First-principles data

wz-GaN:Ca,Ge with 16.7% Ca and 16.7% Ge as percentages of all cation sites, stress-free, one quasi-random Ga32Ca8Ge8N48 cell; DFT-PBEsol (remark: not checked against measurements); electromechanical coupling coefficient k_t² 2.4 %